First-principles data

We ran r²SCAN on the (112) surface of AgGaGeO4 [I-4] (ending in half a plane of O over 2 O and AgGaGe, from the bulk band edges) and found that its conduction band minimum below the vacuum level is 5.69 eV.
We ran HSE on a (010)-oriented surface of orthorhombic lanthanum yttriate (terminated by a half layer of LaO over O, from the bulk band edges) and found that its conduction band minimum below the vacuum level is -1.78 eV.
We ran HSE on a (201)-oriented surface of AlSb3Sr3 [Cmce] (terminated by Sr over Sb, Sr, Sb, Al, Sr, Sb and Sr, from the bulk band edges) and found that its conduction band minimum below the vacuum level is 2.70 eV.
We ran r²SCAN on a (11-1)-oriented surface of AsCd2Ge2P3 [C2] (terminated by P over CdGe, from the bulk band edges) and found that its conduction band minimum below the vacuum level is 4.24 eV.
When the (100) surface of Cu2SiO3 [Imm2] (ending in Cu2SiO3 over Cu2SiO3, from the bulk band edges) is calculated with r²SCAN, the conduction band minimum below the vacuum level is 4.92 eV.
We ran r²SCAN+U on a (10-2)-oriented surface of Tutton's salt Cs2Mn(SO4)2·6H2O (terminated by H over H and H, from the bulk band edges) and found that its conduction band minimum below the vacuum level is 0.81 eV.
When a (010)-oriented surface of C20H31N8O11V3Zn2 [P1] (terminated by a half layer of H over N, from the bulk band edges) is calculated with HSE, the conduction band minimum below the vacuum level is 3.25 eV.
When a (001)-oriented surface of CdMg30O32Zn [P4/mmm] (terminated by Mg8O7 over O, from the bulk band edges) is calculated with HSE, the conduction band minimum below the vacuum level is 0.13 eV.
When a (001)-oriented surface of OSeTe [P2_1/m] (terminated by Se over Te, from the bulk band edges) is calculated with HSE, the conduction band minimum below the vacuum level is 4.33 eV.
We ran r²SCAN on a (110)-oriented surface of CdMgS4Zn2 [I-42m] (terminated by Zn2S2 over MgCdS2, from the bulk band edges) and found that its conduction band minimum below the vacuum level is 4.07 eV.
We ran r²SCAN+U on a (01-15)-oriented surface of barium cobalt arsenate (BaCo2(AsO4)2) [R-3] (terminated by O over O, from the bulk band edges) and found that its conduction band minimum below the vacuum level is 4.05 eV.
We ran HSE on the (10-1) surface of YWN3 [P21/m] (ending in N over Y, from the bulk band edges) and found that its conduction band minimum below the vacuum level is 2.87 eV.